Computed values

1. Mn2IrO4(O2) (space group Pm, #6): r2SCAN+U net magnetic moment μ 0.62 μ_B/atom
2. TaN2 (space group Immm, #71): r2SCAN net magnetic moment μ 0.00 μ_B/atom
3. Ga3Al2N5 (space group P63mc): r2SCAN net magnetic moment μ 0.00 μ_B/atom
4. Ti2Se5 (space group P1): r2SCAN+rVV10 net magnetic moment μ 0.00 μ_B/atom
5. CoCu2GeAs3 (space group P-1, #2): r2SCAN+rVV10 net magnetic moment μ 0.00 μ_B/atom
6. PtSn3O5 (space group Cm, #8): r2SCAN+rVV10 net magnetic moment μ 0.00 μ_B/atom
7. CrRuTe3 (space group Imm2, #44): r2SCAN+rVV10 (remark: the magnetic order is undecided) net magnetic moment μ 0.70 μ_B/atom
8. BaV2O2F8 (space group P622): HSE06 net magnetic moment μ 0.00 μ_B/atom
9. GdS2 (space group P21/c, #14): r2SCAN net magnetic moment μ 0.00 μ_B/atom
10. Ca2NiCoN2 (space group Pmmm, #47): PBEsol net magnetic moment μ 0.00 μ_B/atom
11. Tl6SeS2 (space group P31m): HSE06+D3 net magnetic moment μ 0.00 μ_B/atom
12. NbV3Cr4Al4 (space group P4mm, #99): r2SCAN net magnetic moment μ 0.00 μ_B/atom
13. Ni2TaSi (space group Imm2, #44): r2SCAN net magnetic moment μ 0.00 μ_B/atom
14. NaCl-type GdN: r2SCAN net magnetic moment μ 3.50 μ_B/atom; vs experiment: saturation moment per atom 3.3 μB (0 K)
15. Cu3VS3 (space group P1, #1): r2SCAN+rVV10 (remark: the magnetic order is undecided) net magnetic moment μ 0.14 μ_B/atom
16. W3Sn2 (space group Pmmn): r2SCAN net magnetic moment μ 0.00 μ_B/atom
17. ScAlSiO5 (space group Pnnm, #58): r2SCAN net magnetic moment μ 0.00 μ_B/atom
18. Mn2CoSi3 (space group P3, #143): r2SCAN (remark: the magnetic order is undecided) net magnetic moment μ 0.67 μ_B/atom
19. ScMn2Ir3Si3 (space group Pnma, #62): r2SCAN net magnetic moment μ 0.84 μ_B/atom
20. Cr3ZnB (space group Cmcm, #63): r2SCAN net magnetic moment μ 0.32 μ_B/atom
21. HfTi2O5 (space group Cc, #9): r2SCAN+U net magnetic moment μ 0.00 μ_B/atom
22. Ca4TiO5 (space group R-3m, #166): r2SCAN+U net magnetic moment μ 0.00 μ_B/atom
23. CuCoScF7 (space group C2221, #20): r2SCAN+U net magnetic moment μ 0.00 μ_B/atom
24. CoIrO3 (space group Pmn21, #31): r2SCAN+U net magnetic moment μ 0.00 μ_B/atom